DFT results

monoclinic AuMo4Pd (P2/m) was studied in r2SCAN, where its volume per atom equals 15.8 Å³ per atom. Within DD-r2SCANH with spin-orbit coupling, BaHSi2B2O8F (P1) is found to have an offset of the lowest direct gap above the band gap computed with DD-r²SCANH of 0.00 eV. Within r2SCAN, a (3 1 1)-oriented surface of cubic CoGeMo (F-43m) is found to have a specific surface energy of 1.89 J/m2. tetragonal F12GaRb3Zn4 (I4mm) was studied in r2SCAN+rVV10, where its total magnetic moment per atom equals 0.00 μB per atom. hexagonal AlPtSc (P-62m) was studied in r2SCAN, where its formation enthalpy equals -1.20 eV per atom. Within r2SCAN+rVV10, monoclinic B2IN3Sr2 (P21) is found to have a total magnetic moment per atom of 0.00 μB per atom. monoclinic F64PdSb16Zn7 (C2/m) was studied in rev-vdW-DF2, where its theoretical density equals 4.71 g/cm³ and its formation energy with respect to competing phases equals 36 meV/atom. Within r2SCANh, trigonal As2Ir2Sr (P3221) is found to have a formation enthalpy of -0.79 eV per atom.